Simulation summary

Al3NPSb (space group Cm), +1.5% uniaxial strain along [100] / LDA / computed band gap 0.00 eV
monoclinic V2BiNaO7 (space group C2, no. 5) / PBEsol / formation energy -2.16 eV/atom